Simulation summary

Within a photovoltaic cell's simulation (drift-diffusion, with HSE06's gap and AMSET on r2SCAN's bands), ordered CdTe$_{0.875}$S$_{0.125}$ (#111) (light: sun, lifetime: 1, gap: HSE06, bands: semilocal) is found to have a cell efficiency in sunlight of 17.5 %, an open-circuit voltage in sunlight of 0.68 V, a short-circuit current per watt in sunlight of 335 mA/W and a fill factor in sunlight of 76 %.